Simulation summary

1. α-cristobalite SiO2(101) with a single-silanol surface concentration of 4.9 × 10¹⁴ cm⁻², reaction O-H* + SiH3Cl → O-SiH3* + HCl (first ligand exchange), periodic cell with a 1.63 nm² cross section: r2SCAN+rVV10 (remark: not checked against measurements) energy of adsorption of the unreacted species (exothermic taken as negative) -0.38 eV, E_rxn (non-interacting reactants to non-interacting products) -0.02 eV, reaction energy ΔE at the best site sampled, with reactants and products at infinite separation -0.14 eV, reaction energy ΔE from non-interacting reactants to adsorbed products, desorption not included -0.34 eV, gaseous product desorption energy 0.32 eV